| Crystal | Case | Method | Remark | Energy of the crystal that it was cut from relative to the bulk monoclinic (P21/c) phase [meV per cation] |
|---|---|---|---|---|
| free-standing ZrO2 slab (parent phase: tetragonal P42/nmc, orientation: (100), cation layers: 8) | indexed on a 3.6 × 3.6 × 5.2 Å cell, bare | LDA on r²SCAN+rVV10 geometries | not checked against measurements | 54.7 |
| freestanding (101)-oriented HfO2 thin film 8 cation layers thick, cut from the ferroelectric orthorhombic Pca2_1 phase | polar axis c, with 2 × (O replaced by 2 F) on each face per 36 Å² cell | r²SCAN on r²SCAN+rVV10 geometries | not checked against measurements | 61.7 |
| a free-standing (001) film of 6 cation layers cut from tetragonal (P42/nmc) Hf0.5Zr0.5O2 | indexed on a 3.6 × 3.6 × 5.2 Å cell, Hf and Zr in alternate planes, with 3 H2O taken up on each face per 26 Å² cell | r²SCAN on r²SCAN+rVV10 geometries | not checked against measurements | 113.7 |